crystal & symmetry & functional & result \\
\hline
Br3F2Pu2 & C2/m & r2SCAN+rVV10 & calculated least direct gap 0.14 eV; calculated band gap with spin-orbit coupling 0.09 eV \\
K2Pu2S6V & C2/m & HSE06 & calculated least direct gap 0.54 eV \\
Ca2CoO6W & R3 & HSE06 & calculated least direct gap 3.58 eV; calculated band gap with spin-orbit coupling 3.32 eV \\
AlCa2S5Sc & Cmc2_1 & r²SCAN & calculated least direct gap 2.33 eV \\
Hg4S3Te & Pmn2_1 & GW (G₀W₀@HSE06) & calculated least direct gap 0.32 eV; quasiparticle weight at valence top 0.72; quasiparticle weight at conduction bottom 0.75 \\
CaP3 & C2/m & HSE06 & calculated least direct gap 1.27 eV; calculated band gap with spin-orbit coupling 0.95 eV \\
InSe3 & P1 & GW (G₀W₀@r2SCAN) & calculated least direct gap 1.74 eV; quasiparticle weight at valence top 0.74; quasiparticle weight at conduction bottom 0.77; calculated band gap with spin-orbit coupling 1.60 eV; calculated least direct gap with spin-orbit coupling 1.68 eV \\
K2InMoF6 & Pmmn & HSE06 & calculated least direct gap 3.54 eV \\
Ba2YUO6 & I4/m & HSE06 & calculated least direct gap 3.92 eV \\
CdO2Zn & Pc & HSE06 & calculated least direct gap 1.39 eV; calculated band gap with spin-orbit coupling 1.38 eV \\
Ca4N5Tc & I4 & HSE06 & calculated least direct gap 2.07 eV; calculated band gap with spin-orbit coupling 1.91 eV \\
Ca3NaO6Os & R-3c & r²SCAN & calculated least direct gap 1.45 eV; calculated band gap with spin-orbit coupling 1.21 eV \\
BaOSrTe & P4/nmm & HSE06 & calculated least direct gap 2.45 eV; calculated band gap with spin-orbit coupling 2.22 eV; calculated least direct gap with spin-orbit coupling 2.22 eV \\
Ba2V3F12 & P-1 & HSE06 & calculated least direct gap 0.56 eV \\
CuAmOS & P4/nmm & HSE06 & calculated least direct gap 1.30 eV \\
AgCl4Mo & C2/c & r2SCAN+U+rVV10 & calculated least direct gap 2.93 eV \\
CuO24P6V3 & R3 & HSE06 & calculated least direct gap 2.55 eV \\
CsF6W & C2/c & HSE06 & calculated least direct gap 2.16 eV \\
Rb2Se6U2Zr & C2/m & HSE06 & calculated least direct gap 0.51 eV \\
Nb2O15P4 & P2_1 & HSE06 & calculated least direct gap 5.34 eV; calculated band gap with spin-orbit coupling 5.33 eV \\
Ca3I8Sn & R-3m & HSE06 & calculated least direct gap 2.85 eV; calculated band gap with spin-orbit coupling 2.50 eV; calculated least direct gap with spin-orbit coupling 2.61 eV \\
H8LuN4Rb & C2/c & HSE06 & calculated least direct gap 3.99 eV; calculated band gap with spin-orbit coupling 3.95 eV \\
CaFeP4O12 & C2/c & r2SCAN+U & calculated least direct gap 3.79 eV \\
Cs2LiMoBr6 & Fm-3m & HSE06 & calculated least direct gap 2.99 eV \\